At the DFT (r2SCAN) level, the (331) facet of cubic Co$_2$ZrAl (Fm$\bar{3}$m, No. 225) shows an electron work function of 3.7 eV.
At the DFT (r2SCAN) level, orthorhombic Hf$_2$Sb$_3$Te (Pnnm, No. 58) shows a volume of 25 A^3/atom.
At the DFT (r2SCAN) level, interstitial B in La2Sc2O5 (Imma) shows an effective volume of one added boron atom of 23.2 Å3 and a change in the cell's net magnetic moment due to a single boron interstitial of 3 μB.
At the r2SCAN+rVV10 level, tetragonal Ca$_4$ZnO$_5$ (I4, No. 79) shows a bulk modulus of 120 GPa.
At the DFT (r2SCAN) level, the (210) facet of cubic Ta$_3$Pd (Pm$\bar{3}$n, No. 223) shows a surface energy per unit area of 2.8 J m⁻².
According to RPA, on RPBE's structures, the (001) surface of Rh4Zn3Al (P4/mmm) (sites: 1) has a RPA adsorption energy of S of -2.51 eV.
According to DFT (r2SCAN), orthorhombic Ca$_2$AuSi$_3$ (Fmmm, No. 69) has a calculated band gap of 0.0 eV.
At the DFT (r2SCAN) level, monoclinic GdMoO$_5$ (P2$_1$/c, No. 14) (remark: the magnetic order is undecided) shows a largest atomic magnetic moment of 6.85 μB, a μ$_{0M}$ of 0.00 T and an energy by which FM order is favored over the best competing order of -1 meV per magnetic atom.
According to DFT (r2SCAN), interstitial N in tetragonal SiO$_2$ (I$\bar{4}$2d, No. 122) (remark: with one O atom pushed out of its site) has an effective volume of one added nitrogen atom of 10.0 Å3.
According to DFT (r2SCAN), rhombohedral NiIr$_3$B$_3$ (R$\bar{3}$, No. 148) has a magnetization M of 0.0 μ_B/atom.
At the DFT (r2SCAN) level, orthorhombic Mg$_2$CdZnO$_4$ (Pmn2$_1$, No. 31) shows a r2SCAN-calculated ε$_{inf}$ of 3.61.
According to HSE06 with spin-orbit coupling where it matters, averaged at 300 K, over all directions, orthorhombic Zn$_2$AlO$_2$N (Cmc2$_1$, No. 36) (carriers: holes) has an average hole effective mass (HSE06) of 1.31 mₑ.
According to an estimate of Ce³⁺'s light (r2SCAN+U ΔSCF and a learned potential's force constants), calcium-ferrite-type CaGa2O4 (Pnma) has a predicted Stokes shift ΔS of the Ce³⁺ activator of 0.46 eV and an estimated spectral width of each of the two luminescence bands of trivalent cerium at 300 K of 274 meV.
At the DFT (r2SCAN) level, orthorhombic Ho$_3$FeB$_7$ (Cmcm, No. 63) shows a heat of formation of -0.7 eV/atom.
At the RPBE level, the (0001) surface of Li2SrZn (R3m) (remark: relaxed again to a volume 8% larger than its try's) shows a H adsorption energy (RPBE) of -0.369 eV, a RPBE-calculated adsorption energy E$_{ads}$ for CO of -0.64 eV and a H adsorption energy minus CO adsorption energy (RPBE) of 0.27 eV.
According to DFT (r2SCAN), rhombohedral CaAl$_2$As$_2$O$_7$ (R32, No. 155) has a calculated density of 3.41 g cm⁻³, an energy relative to the most stable decomposition products of 18 meV per atom and a cohesive energy of 5.41 eV/atom.
At the DD-RSH-CAM level, triclinic CaCO$_3$ (P$\bar{1}$, No. 2) shows a calculated band gap of 9.8 eV.
According to DFT (r2SCAN), triclinic K$_2$In$_2$B$_2$P$_4$O$_{16}$(OH)$_2$ (P$\bar{1}$, No. 2) has a calculated density of 3.42 g cm⁻³, an energy relative to the most stable decomposition products of -17 meV per atom and a cohesive energy of 5.24 eV/atom.
According to DFT (r2SCAN), CuGe53 (F-43m) has a magnetization M of 0.0 μ_B/atom.
According to r2SCAN+rVV10, the (103) surface of LiLaBi2 (P4/nmm) has an electron work function of 4.0 eV.
According to DFT (r2SCAN), orthorhombic Zr$_3$Ni$_2$Ge$_3$ (Cmcm, No. 63) has a calculated density of 7.73 g cm⁻³, an energy relative to the most stable decomposition products of 31 meV per atom, a cohesive energy of 5.58 eV/atom and a N(E$_F$) of 0.50 per eV per atom.
According to DFT (r2SCAN), the (010) facet of orthorhombic HfGaGe (Cmcm, No. 63) has an electron work function of 4.1 eV.
According to B3LYP, α-Ga$_2$O$_3$ (R$\bar{3}$c, No. 167) has a calculated band gap of 4.6 eV. Experimentally, it has a band gap of 5.1 eV (α, corundum).
According to r2SCAN+D3, 1T-CrTe$_2$ has a heat of formation of -0.4 eV/atom.
At the r2SCAN+U+rVV10 level, monoclinic Sr$_2$NiUO$_6$ (P2$_1$/c, No. 14) (remark: the magnetic order is undecided) shows a magnetization M of 0.0 μ_B/atom.
At the DFT (r2SCAN) level, monoclinic Sc$_{10}$NS$_{13}$ (Pm, No. 6) (without spin polarization) shows a heat of formation of -2.1 eV/atom.
At the DFT (r2SCAN) level, rhombohedral Zr$_6$CN$_3$ (R3, No. 146) shows a heat of formation of -1.4 eV/atom.
According to hybrid DFT (HSE06), triclinic Pt$_3$TiC$_{32}$S$_{16}$F$_{48}$ (P$\bar{1}$, No. 2) has a calculated band gap of 1.0 eV.
According to DFT (r2SCAN), orthorhombic LaPd$_2$Au (Pmma, No. 51) has a magnetization M of 0.0 μ_B/atom.
At the r2SCAN+D4 level, the (001) facet of monoclinic TiTeSe (P2$_1$/m, No. 11) shows an electron work function of 5.2 eV.
According to DFT (r2SCAN), benitoite-type BaTiGe$_3$O$_9$ has a volume of 15 A^3/atom.
According to r2SCAN+rVV10, the (100) facet of cubic MgTi$_3$N$_4$ (Pm$\bar{3}$m, No. 221) has a surface energy per unit area of 1.6 J m⁻².